Crystal	Space group	Case	Theory	Remark	Result
As2BaIrMn	I-4m2	(100)-oriented surface, 3.9 Å thick film	optB86b-vdW+SOC	not the ground state	DOS within ~0.2 eV of E_F 0.741 states/eV per atom; maximum local spin moment 3.615 Bohr magnetons; largest magnitude of the atomic orbital moment μ_L 0.060 Bohr magnetons
MgRuRhSi	F-43m	(110) surface, 8.4 Å film	BEEF-vdW	doubtful	DOS within ~0.2 eV of E_F 0.582 states/eV per atom
IrSi	P21/c	(010) surface, 11.4 Å film	r²SCAN+SOC	-	DOS within ~0.2 eV of E_F 0.302 states/eV per atom
AgAlZr	Cmcm	(100)-oriented surface, 9.3 Å thick film	HSE	-	DOS within ~0.2 eV of E_F 0.401 states/eV per atom
Ag2ScZn	P4mm	(110)-oriented surface, 7.0 Å thick film	r²SCAN	-	DOS within ~0.2 eV of E_F 0.635 states/eV per atom
NbO4Ti	-	film with its surfaces parallel to the (110) planes, ~7 Å thick ({100} of the parent tetragonal lattice)	r²SCAN	-	DOS within ~0.2 eV of E_F 0.275 states/eV per atom
FeGa3Ge2La3	P-62m	(10-10)-oriented surface, 12.3 Å thick film	N12	doubtful	DOS within ~0.2 eV of E_F 0.419 states/eV per atom
Ta2WGe6	C222	(001) surface, 20.1 Å film	r²SCAN	-	DOS within ~0.2 eV of E_F 0.463 states/eV per atom